## reaction Mo(CH2CHCH2)Cp(CO)2* → Mo(CH2CCH2)Cp(CO)2* + H* on Mo(111)
r2SCAN+rVV10//rev-vdW-DF2 results
remark: the same calculation in rev-vdW-DF2 missed its lab check; the barrier may be far too high, as the path may not begin at the reactant's lowest pose
activation barrier from the adsorbed reactant: 1.00 eV
energy of the transition state relative to the gas-phase reactant: -4.50 eV

## reaction Ru(Me-amd)2(CO)2* → Ru(Me-amd)2(CO)* + CO* on Ru(10-15) precovered with 5.9 Al per nm², 1.69 nm² cell, Me-amd: N,N'-dimethylacetamidinate
rev-vdW-DF2 results
remark: this method missed its lab check on clean surfaces' barriers; only an estimate, as no saddle converged; further bonds break past the saddle
activation barrier from the adsorbed reactant: 0.40 eV
energy of the transition state relative to the gas-phase reactant: -3.77 eV

## the reaction RuH2(PF3)4* → RuH(PF3)4* + H* on Al/Ru-terminated RuAl(110)
RPBE//rev-vdW-DF2 results
remark: a pose with a barely broken bond is lower; an earlier saddle may be higher; further bonds break past the saddle; the reactant is unbound in this method, so this means little
activation barrier from the adsorbed reactant: 0.15 eV

## reaction AlH2(acac)* → AlH(acac)* + H* on Al-terminated Ni2Al3(10-11), acac: acetylacetonate
r2SCAN+rVV10//rev-vdW-DF2 results
remark: the same calculation in rev-vdW-DF2 missed its lab check; a bond is so stretched that an adsorbate may be little more than its pieces
activation barrier from the adsorbed reactant: 0.48 eV

## CH3CH(CH3)NH* → CH3CH(CH3)N* + H* on the Al-terminated NiAl(100) surface
rev-vdW-DF2 results
remark: this method missed its lab check
activation barrier from the adsorbed reactant: 1.20 eV

## Cl transfer to the surface (MoO2Cl2* → MoO2Cl* + Cl*) on the Si-terminated Mo3Si(110) slab with a preadsorbed Mo layer of 17.7 atoms nm⁻², 1.35 nm² cell
RPBE//rev-vdW-DF2 results
remark: an adsorbed state may be short-lived; it may split as it lands
activation barrier from the adsorbed reactant: 0.01 eV

## reaction Ir(CH2CHCHCH2)(Cp)* → Ir(CH2CHCHCH2)* + (Cp)* on Ir(211) precovered with 1.6 (Cp) per nm², 1.82 nm² cell
rev-vdW-DF2 results
remark: this method missed its lab check on clean surfaces' barriers; the barrier may be too high, as the path starts above the reactants' lowest state; DFT didn't follow the whole path
activation barrier from the adsorbed reactant: 1.55 eV
energy of the transition state relative to the gas-phase reactant: -2.26 eV

## reaction Mo((CH3)3CN)2(N(CH3)2)2* → Mo((CH3)3CN)(N(CH3)2)2* + (CH3)3CN* on Si-terminated tetragonal MoSi2(112) precovered with 4.8 H per nm², 1.65 nm² cell
r2SCAN+rVV10//rev-vdW-DF2 results
remark: the same calculation in rev-vdW-DF2 missed its lab check on clean surfaces' barriers
activation barrier from the adsorbed reactant: 1.73 eV
energy of the transition state relative to the gas-phase reactant: -1.52 eV

## H-transfer step from adsorbed CH3C(CH2)OH to the Pt(111) surface, CH3C(CH2)OH* → CH3C(CH2)O* + H*
rev-vdW-DF2 results
remark: this method missed its lab check
activation barrier from the adsorbed reactant: 0.64 eV
energy of the transition state relative to the gas-phase reactant: -0.87 eV

## the reaction Hacac* → acac* + H* on Ni/Si-terminated NiSi(010) (axes b < a < c), Hacac: acetylacetone (enol), acac: acetylacetonate
r2SCAN+rVV10//rev-vdW-DF2 results
remark: the same calculation in rev-vdW-DF2 missed its lab check
activation barrier from the adsorbed reactant: 0.37 eV
energy of the transition state relative to the gas-phase reactant: -2.41 eV

## the reaction AlCl3* → AlCl2* + Cl* on Al-terminated Al3Ti(110) precovered with 15.0 F per nm², 1.4 nm² cell
rev-vdW-DF2 results
remark: this method missed its lab check on clean surfaces' barriers; the surface itself rearranges; the layer rearranges into a lower form than its reference; an adsorbed state may be short-lived; the saddle has no imaginary mode on a rigid slab; counts from the reactant's rearranged layer; may include a further rebuilding of the surface
activation barrier from the adsorbed reactant: 0.59 eV

## CH3N* → CH2N* + H* step on the (001) face of Al/Cu-terminated η2-CuAl, indexed with b < c < a
rev-vdW-DF2 results
remark: this method missed its lab check
activation barrier from the adsorbed reactant: 0.37 eV